Formula, Symmetry, System, Functional, Remark, γ_surf [J/m²]
Si2N2O, Cmc21, "(010) surface, 11.1 Å film", PET-OMat-S+D3(BJ) (machine-learned potential), -, 2.32
cubic BAs, F-43m, "(110) surface, 20.4 Å film", SevenNet-l3i5 (machine-learned potential), -, 1.01
Ba1 Ge3, P63/mmc, "(10-11) surface plane, 11.5 Å thick film", r2SCAN+D3(BJ), doubtful: it includes the strain energy of another functional's geometry, 0.56
VMoAs2, P-3m1, "(10-10) surface, 11.4 Å film", LDA, doubtful: it includes the strain energy of another functional's geometry, 1.67